{"compound": "tetragonal EuZnSbF", "space_group": "No. 129", "method": "hybrid DFT (HSE06)", "net spin moment [Bohr magnetons per atom]": 1.8}
{"compound": "tetragonal molybdenum gallium oxide (MoGaO4)", "space_group": "No. 109", "method": "DFT (PBEsol)", "net spin moment [Bohr magnetons per atom]": 0.1}
{"compound": "cubic V4SbSe8(001) surface", "space_group": "No. 216", "system": "10.2 Å thin film", "method": "HISS", "net spin moment [Bohr magnetons per atom]": 0.6}
{"compound": "TiCo5Al4", "space_group": "P4/mmm", "system": "(101) surface, 8.4 Å film", "method": "DFT (PBEsol)", "net spin moment [Bohr magnetons per atom]": 0.2}
{"compound": "tetragonal intermetallic CoNi4Cu(101) surface", "space_group": "No. 123", "system": "9.6 Å thin film", "method": "DFT (r2SCAN)", "net spin moment [Bohr magnetons per atom]": 0.8}
{"compound": "monoclinic cobalt chromium telluride (CoCr2Te4)", "space_group": "No. 12", "method": "hybrid DFT (HSE06)", "net spin moment [Bohr magnetons per atom]": 1.1}
{"compound": "gadolinium cobalt boride (GdCo2B2)", "system": "(101)-oriented film, slab thickness of about 10 Å", "method": "DFT (PBEsol)", "net spin moment [Bohr magnetons per atom]": 1.4}
{"compound": "Mg2NiO3", "space_group": "P-3m1", "system": "(11-20) surface, 7.5 Å film", "method": "DFT (PBEsol)", "net spin moment [Bohr magnetons per atom]": 0.3}
{"compound": "monoclinic vanadium telluride (VTe3)", "space_group": "No. 11", "system": "freestanding sheet, 1 monolayer", "method": "optPBE-vdW", "net spin moment [Bohr magnetons per atom]": 0.2}
{"compound": "monoclinic manganese tantalum oxide (Mn2Ta2O7)", "space_group": "No. 12", "system": "(010)-oriented surface, 8.9 Å thin film", "method": "DFT (PBEsol)", "remark": "not the ground state", "net spin moment [Bohr magnetons per atom]": 0.9}
{"compound": "intermetallic Ir2CoAl", "system": "(11-20)-oriented film, ~8 Å thick, outermost Al replaced by Zn", "method": "DFT (PBEsol)", "net spin moment [Bohr magnetons per atom]": 0.3}
{"compound": "monoclinic cesium potassium chromium telluride (Cs2KCr3Te6)", "space_group": "No. 12", "method": "DFT-LDA", "net spin moment [Bohr magnetons per atom]": 0.8}